KGa2F6 in F-43m / r2SCAN / formation energy -2.67 eV per atom
Ti3TaFe2NiIrAs4 in Pmm2 / Meep, on r2SCAN with the gap of HSE06 / wire-grid extinction ratio at 365 nm 53.2 dB / wire-grid transmittance at 365 nm 58 %
MgTi3O in P4/mmm / r2SCAN / net magnetic moment 0.00 μB per atom
Ag4HfTiSe6 in P3 / r2SCAN+rVV10 / volume 23.1 Å³ per atom
hexagonal BaZrSe3 in P63/mmc, (11-20) surface / r2SCAN+rVV10 / surface energy 0.44 J/m²
MgZnAsBr in P-3m1 / r2SCAN / net magnetic moment 0.00 μB per atom
SrNiO3 in C2/c / rev-vdW-DF2 / calculated band gap 0.53 eV
Sr2Zr7O16 in P-31m / r2SCAN / net magnetic moment 0.00 μB per atom
CaHf3C2N2 in P63/mmc / r2SCAN / density 10.21 g/cm³ / energy above competing phases 36 meV/atom / cohesive energy 7.16 eV/atom / states at Fermi level 0.10 per eV per atom
ScBeCF in R-3m, temperature: 300 / r2SCAN+rVV10 / lattice thermal conductivity in its best direction at 300 K by the Boltzmann equation in r2SCAN 26.63 W/(m K) / mean lattice thermal conductivity with one isotope of each element at 300 K by the Boltzmann equation in r2SCAN 19.14 W/(m K) / share of the heat-carrying phonons' scattering that is by four-phonon collisions at 300 K by the Boltzmann equation in r2SCAN 5.8 % / free path beyond which half of the heat is carried at 300 K by the Boltzmann equation in r2SCAN 36.4 nm / lattice thermal conductivity along a at 300 K by the Boltzmann equation in r2SCAN 26.63 W/(m K) / lattice thermal conductivity along b at 300 K by the Boltzmann equation in r2SCAN 26.63 W/(m K)
La2Mn3Cu9P7(21-31) surface in P-6 / r2SCAN / surface energy 0.97 J/m²
TiSiS in P4/nmm / r2SCAN / bulk modulus 137 GPa
BaAg2SiTe4 in I-42m / r2SCAN+rVV10 / volume 31.5 Å³ per atom
AuAlTe2 in Ibam, temperature: 900, bands: hse06, carriers: electrons, doping: 19 / AMSET without the carriers' screening of phonons (r2SCAN's bands fitted to HSE06's, with spin-orbit coupling) / mobility of electrons at 900 K by AMSET 137 cm²/(V s) / mobility of electrons at 900 K by AMSET along the second-best axis 150 cm²/(V s) / share of polar phonons in the pure crystal's scattering of electrons at 900 K 97 % / rate at which polar phonons scatter electrons in the pure crystal at 900 K 44.5 per ps / mobility with 10¹⁹ electrons per cm³ at 900 K by AMSET 98 cm²/(V s) / conductivity with 10¹⁹ electrons per cm³ at 900 K by AMSET 157 S/cm
LiWN2 in P63/mmc / r2SCAN / formation energy -0.69 eV per atom
InGe2As(010) surface in Pmn21 / r2SCAN+rVV10 / surface energy 0.71 J/m²
Tl2BaSnSe4 in P-421c / r2SCAN+rVV10 / density 6.72 g/cm³ / energy above competing phases 9 meV/atom / cohesive energy 3.62 eV/atom
LiTiPdIn in F-43m, temperature: 600, bands: hse06, carriers: holes, doping: 19 / strained cells' levels (r2SCAN, without spin-orbit coupling) / holes' deformation potential 0.6 eV
B2 RuAl / r2SCAN / density 8.02 g/cm³ / energy above competing phases -74 meV/atom / cohesive energy 5.66 eV/atom / states at Fermi level 0.77 per eV per atom [lab value: density = 7.95 g/cm³ (B2)]
MnBeB3 in Cm / r2SCAN / density 4.22 g/cm³ / energy above competing phases 94 meV/atom / cohesive energy 5.28 eV/atom / states at Fermi level 0.06 per eV per atom
AlSi4C4N in P3m1 / r2SCAN / net magnetic moment 0.00 μB per atom
MgNb6O16 in P1, temperature: 300 / Boltzmann equation in PET-MAD, on a structure that the potential relaxed and DFT didn't / share of the lattice thermal conductivity that is tunnelling between modes at 300 K by the Boltzmann equation in a learned potential 20.43 % / share of the heat-carrying phonons' scattering that is by four-phonon collisions at 300 K by the Boltzmann equation in a learned potential 4.2 % / free path beyond which half of the heat is carried at 300 K by the Boltzmann equation in a learned potential 17.0 nm / lattice thermal conductivity along a at 300 K by the Boltzmann equation in a learned potential 4.34 W/(m K) / lattice thermal conductivity along b at 300 K by the Boltzmann equation in a learned potential 4.42 W/(m K) / lattice thermal conductivity along c at 300 K by the Boltzmann equation in a learned potential 3.99 W/(m K)
BaCu2O2 in I41/amd, temperature: 300, bands: hse06, carriers: holes, doping: 19 / strained cells' levels (r2SCAN, without spin-orbit coupling) / holes' deformation potential 1.4 eV
MgP4Te in Pc / r2SCAN+rVV10 / formation energy -0.31 eV per atom